hafnium gallium carbide Hf4GaC3 (P63/mmc)
functional: r²SCAN
fraction of the positive contribution to thermal expansion canceled by modes with negative Grüneisen parameters at 300 K (r2SCAN): 0.00 %
fully quasi-harmonic mean linear thermal expansivity at T = 300 K computed with r2SCAN: 6.4 ppm/°C

X1-lanthanum oxyorthosilicate
functional: r²SCAN
ε_s: 14.6